strontium lead cobalt carbide (SrPbCo4C4) in I422 | r2SCAN+rVV10 | volume per atom 15.5 Å³ per atom
Ga3AlSe3S in P3m1, -0.75% biaxial strain in the (0001) plane | PET-MAD-S 1.6+D3(BJ) (machine-learned potential) | volume per atom 23.4 Å³ per atom